We ran r²SCAN+rVV10 on a (111) slab of orthorhombic-I ZrO2 and found that its surface formation energy is 1.74 J/m2. In experiments on ZrO2 (monoclinic, P21/c), the mean surface energy is 2.9 J/m² (surface enthalpy, hydrated surface, averaged over facets, calorimetry on nanoparticles).
When AgIn3As2S2 (P-4m2) is calculated with DD-r²SCANH with spin-orbit coupling, the calculated Eg is 0.65 eV.